Simulation summary

Q: What does r2SCAN with HSE06 band edges give for a nickel dopant on a germanium site (Ni_Ge) in GeSi3 (P-4m2, #115) (atomically ordered alloy) (remark: less sure for a partly filled d or f shell; this method missed its lab check)?
A: The (0/-) thermodynamic transition level above the valence band edge is 0.68 eV and the (0/-) thermodynamic transition level below the conduction band edge is 0.25 eV.

Task: estimate the r2SCAN+rVV10 result for an unsupported (110) nanosheet comprising 2 cationic layers of t-HfO2 (P42/nmc) (indices for (a, b, c) = (3.6, 3.6, 5.2) Å, 2 H2O(ads) per 26 Å² on each side) (remark: not checked against measurements).
Answer: interlayer relaxation between cation layers 1 and 2 relative to the bulk (numbered from the surface, averaged over both faces) 0.8 %